DFT results

0.781 at.% Te-substituted Si (Fd-3m, impurity density 3.9×10²⁰ cm⁻³), neutral dopants in a periodic supercell, lattice constants fixed at the undoped r2SCAN values, -43m site symmetry
functional: r2SCAN meta-GGA
remark: not checked against measurements
average Te nearest-neighbor distance: 2.647 Å
distance of Te from the ideal lattice position: 0.00 Å
mean nearest-neighbour distance at the substitution site in the pristine host: 2.357 Å

F-43m InAs host with tellurium incorporated at 3.12% of the arsenic lattice positions (5.6×10²⁰ cm⁻³), periodic supercell, dopant charge state q = 0, undoped r2SCAN+rVV10 cell parameters, site point group -43m
functional: r2SCAN meta-GGA
remark: not checked against measurements
average Te nearest-neighbor distance: 2.872 Å
distance of Te from the ideal lattice position: 0.00 Å
mean nearest-neighbour distance at the substitution site in the pristine host: 2.634 Å